Simulation summary

CdLiRbS2 (C2/m, No. 12), (010) facet, 8.4 Å film by HSE06 -> ionization energy 5.18 eV
SrRbSb (P4/nmm, No. 129), (100) facet, 5.6 Å film by TASK -> ionization energy 1.91 eV
Te2As2S (P-1, No. 2), nanosheet, 2 layers by LDA -> ionization energy 5.39 eV
Hg3S2Se (Cmc21, No. 36), (010) facet, 10.9 Å film by HISS+SOC -> ionization energy 6.26 eV
Cd4HgSTe4 (R3m), (11-20) surface, 6.8 Å film by LDA -> ionization energy 5.45 eV
HgRb2GeSe4 (I-4, No. 82), (100) facet, 7.7 Å film by PBEsol -> ionization energy 5.25 eV
Cs2NaScH6 (Fm-3m), (110) surface, 12.5 Å film by HLE17 -> ionization energy 6.20 eV
Al2S2Se (C2/m, No. 12), nanosheet, 2 layers by HSE06+D3 -> ionization energy 6.46 eV
AlB2N3, O substituting for N in a sheet, 8.33% O by r²SCAN+D3(BJ)-ATM -> ionization energy 2.24 eV
BaTiF6, (11-20) film, about 7 Å thick by PBEsol -> ionization energy 9.22 eV
PtFeHf2Sb2 (I-42d, No. 122), (110) facet, 10.9 Å film by r2SCAN -> ionization energy 4.08 eV
ZnSnTe2 (P63mc, No. 186), nanosheet, 1 layer by PBEsol+D3(BJ) (remark: doubtful) -> ionization energy 5.70 eV